formula, space group, system, method, work function [eV]
hexagonal HfNi₆Si₆(101̄1) slab, #191, 7.4 Å film, SOGGA, 4.86
monoclinic CaZr₅N₆(010) slab, #12, 9.7 Å film, LDA, 2.77
hexagonal NiSn₃(0001) slab, #176, 4.0 Å film, HSE06, 4.15
TaNbNi, Fddd, "(010) surface, 6.3 Å film", MVS, 4.30
SrGa2Si2, P-3m1, "(11-20) surface, 8.4 Å film", PBEsol, 3.41
cubic Sc₂RhZn(110) slab, #225, 6.9 Å film, r2SCAN, 3.66
tetragonal Mg₄Sc₃Ag(110) slab, #123, 7.4 Å film, HISS, 3.87
orthorhombic CuAl₅(110) slab, #47, 9.0 Å film, HSE06, 3.85
trigonal Sc₃As₂S(101̄0) slab, #164, 16.3 Å film, r²SCAN+D3(BJ), 3.93
orthorhombic Pt₃Ni(110) slab, #47, 4.4 Å film, r2SCAN, 5.48
orthorhombic Co₃NiCu₃(010) slab, #44, 3.5 Å film, r2SCAN, 4.59
tetragonal BaZnBiSb(100) slab, #139, 11.3 Å film, SG4, 3.62